A C–W defect pair (C_O–W_Hf) in monoclinic hafnia (charge -2, spin 1, on the O site with 4 Hf at a mean 2.20 Å, about C1 symmetry, nucleus: Hf with 6 O at 2.06 to 2.28 Å and 1 C at 2.17 Å, 3.24 Å from the atom with the most spin) was studied in r²SCAN on HSE06 geometries (remark: hardly checked against measurements for such a metal; the isotropic part lacks core polarization), where its isotropic ¹⁷⁷Hf hyperfine coupling a equals 14.9 MHz and its axial ¹⁷⁷Hf hyperfine coupling b (A∥ = a + 2b) equals 0.66 MHz.